First-principles data

formula	space group	method	calculated direct gap E_g,dir [eV]
C4H8N2O2Se	P-1	LDA	2.474